In experiments on unstrained GeO2 (rutile, P42/mnm), the band gap is 4.68 eV. rutile GeO2 (P4_2/mnm) (under biaxial strain of +2% in the (100) plane, other dimensions fixed) was studied in HSE06, where its theoretical band gap equals 3.03 eV.

Within PBEsol, TaVSe2 (R-3m) (on the lattice of TaVS2) is found to have a theoretical band gap of 0.00 eV.

monoclinic SnGe3SSe3 (Pm) (+3% uniaxial strain parallel to [001]) was studied in HSE06@PBE, where its theoretical band gap equals 0.89 eV.

Within PBEsol, orthorhombic Ag3Cu2NiSn2 (Pmm2) (under biaxial strain of -1.5% in the (010) plane, other dimensions fixed) is found to have a theoretical band gap of 0.00 eV.